DFT results

## Pt9CoNb2 in P4/mmm, tetragonal
r2SCAN with spin–orbit coupling results
orbital moments (spins along a, Nb): 0.002 μB
orbital moments (spins along b, Nb): -0.001 μB

## ZnRh9Mn2 in P4/mmm, tetragonal
r2SCAN with spin–orbit coupling results
orbital moments (spins along c, Mn): 0.026 μB
orbital moments (spins along a, Mn): 0.025 μB

## Nb2MnSr3O9 in P-3m1, trigonal
r2SCAN with spin–orbit coupling results
orbital moments (spins along a, Mn): 0.003 μB
orbital moments (spins along [−0.10 −0.20 1], Mn): 0.003 μB

## Ir2SrO6 in P-31m, trigonal
r2SCAN with spin–orbit coupling results
orbital moments (spins along [210], O): 0.021 μB
orbital moments (spins along [0 0.60 1], Ir): 0.062 μB
orbital moments (spins along [0 0.60 1], O): 0.027 μB

## Pt7MnSb2 in I4/mmm, tetragonal
r2SCAN with spin–orbit coupling results
orbital moments (spins along c, Mn): 0.034 μB
orbital moments (spins along c, Sb): 0.001 μB
orbital moments (spins along a, Mn): 0.025 μB
orbital moments (spins along a, Sb): -0.003 μB

## AuCoFe2N in P4/mmm, tetragonal
r2SCAN with spin–orbit coupling results
orbital moments (spins along a, Au): 0.053 μB

## MnLa2N3 in Immm, orthorhombic
r2SCAN with spin–orbit coupling results
orbital moments (spins along c, Mn): 0.001 μB

## Mn2CaC2 in Fddd, orthorhombic
r2SCAN with spin–orbit coupling results
orbital moments (spins along b, Mn): 0.003 μB
orbital moments (spins along a, Mn): 0.006 μB

## Ga2Ir4CrMg in P4/mmm, tetragonal
r2SCAN with spin–orbit coupling results
orbital moments (spins along c, Ir): -0.008 μB
orbital moments (spins along a, Ir): 0.000 μB

## Co4TiSi2 in P42/mnm, tetragonal
r2SCAN with spin–orbit coupling results
orbital moments (spins along c, Ti): 0.023 μB
orbital moments (spins along a, Ti): 0.007 μB

## RuCrCaP2 in I-4m2, tetragonal
r2SCAN with spin–orbit coupling results
orbital moments (spins along c, Cr): 0.010 μB
orbital moments (spins along c, Ru): 0.010 μB
orbital moments (spins along a, Cr): 0.008 μB

## Pt3Fe2W in P4/mmm, tetragonal
r2SCAN with spin–orbit coupling results
orbital moments (spins along c, Fe): 0.064 μB
orbital moments (spins along a, Fe): 0.053 μB

## Rh5Mn in Amm2, orthorhombic
r2SCAN with spin–orbit coupling results
orbital moments (spins along [021], Mn): 0.027 μB
orbital moments (spins along [0 1 −0.08], Mn): 0.031 μB

## Pt4CoFe5 in Pmmm, orthorhombic
r2SCAN with spin–orbit coupling results
orbital moments (spins along a, Co): 0.059 μB

## FePd8Au2 in C2/m
r2SCAN with spin–orbit coupling results
orbital moments (spins along b, Fe): 0.067 μB
orbital moments (spins along [401], Fe): 0.062 μB
orbital moments (spins along [401], Au): 0.016 μB

## CrRh4IrGa2 in P4/mmm
r2SCAN with spin–orbit coupling results
orbital moments (spins along c, Cr): 0.003 μB
orbital moments (spins along [110], Cr): 0.013 μB
orbital moments (spins along [110], Rh): 0.009 μB

## GaRuNi6 in Fmmm, orthorhombic
r2SCAN with spin–orbit coupling results
orbital moments (spins along b, Ru): 0.045 μB
orbital moments (spins along c, Ru): 0.032 μB

## Fe3GaAl in R-3m
r2SCAN with spin–orbit coupling results
orbital moments (spins along c, Fe): 0.055 μB
orbital moments (spins along c, Ga): -0.001 μB
orbital moments (spins along a, Fe): 0.054 μB
orbital moments (spins along a, Ga): -0.002 μB

## CrRh8 in I4/mmm
r2SCAN with spin–orbit coupling results
orbital moments (spins along c, Cr): 0.014 μB
orbital moments (spins along a, Cr): 0.017 μB

## Y2MnGa8 in P4/mmm
r2SCAN with spin–orbit coupling results
orbital moments (spins along c, Mn): 0.009 μB
orbital moments (spins along a, Mn): 0.013 μB

## EuSrSi2N4 in I-4, tetragonal
r2SCAN with spin–orbit coupling results
orbital moments (spins along c, Sr): -0.002 μB
orbital moments (spins along c, Eu): -0.019 μB
orbital moments (spins along a, Sr): -0.003 μB
orbital moments (spins along a, Eu): -0.025 μB

## MoAgFr2Cl6 in Fm-3m, cubic
r2SCAN with spin–orbit coupling results
orbital moments (spins along c, Cl): 0.002 μB
orbital moments (spins along a, Cl): 0.002 μB

## Al2IrNiFe2Mn2 in P-4m2, tetragonal
r2SCAN with spin–orbit coupling results
orbital moments (spins along b, Mn): 0.028 μB
orbital moments (spins along a, Mn): 0.030 μB
orbital moments (spins along a, Ir): -0.009 μB

## RhZnSr2O6 in I4/m, tetragonal
r2SCAN with spin–orbit coupling results
orbital moments (spins along c, Rh): 0.010 μB
orbital moments (spins along a, Rh): 0.013 μB

## cubic FeAgCs2Cl6
r2SCAN with spin–orbit coupling results
orbital moments (spins along c, Fe): 0.029 μB
orbital moments (spins along c, Cl): 0.002 μB
orbital moments (spins along a, Fe): 0.028 μB
orbital moments (spins along a, Cl): 0.002 μB

## Co6NiPd in C2/m
r2SCAN with spin–orbit coupling results
orbital moments (spins along b, Pd): 0.024 μB
orbital moments (spins along [0.14 0 1], Ni): 0.040 μB
orbital moments (spins along [0.14 0 1], Pd): 0.023 μB

## RhCoFe in I4mm, tetragonal
r2SCAN with spin–orbit coupling results
orbital moments (spins along c, Fe): 0.055 μB
orbital moments (spins along c, Rh): 0.060 μB
orbital moments (spins along a, Fe): 0.055 μB
orbital moments (spins along a, Rh): 0.068 μB

## L10 PtPd
r2SCAN with spin–orbit coupling results
orbital moments (spins along c, Pd): -0.003 μB
orbital moments (spins along c, Pt): 0.105 μB
orbital moments (spins along a, Pd): -0.023 μB
orbital moments (spins along a, Pt): 0.146 μB

## NiFe3La2 in R-3m, rhombohedral
r2SCAN with spin–orbit coupling results
orbital moments (spins along c, La): -0.006 μB
orbital moments (spins along c, Fe): 0.051 μB
orbital moments (spins along a, La): 0.004 μB
orbital moments (spins along a, Fe): 0.042 μB

## MnPd7Sb2Te2 in I4/mmm
r2SCAN with spin–orbit coupling results
orbital moments (spins along c, Mn): 0.017 μB
orbital moments (spins along [110], Mn): 0.013 μB

## pyr-FeF3
r2SCAN with spin–orbit coupling results
orbital moments (spins along c, Fe): 0.011 μB
orbital moments (spins along a, Fe): 0.011 μB

## V3Fe2Ga2 in R-3m
r2SCAN with spin–orbit coupling results
orbital moments (spins along c, Fe): 0.037 μB
orbital moments (spins along a, Fe): 0.045 μB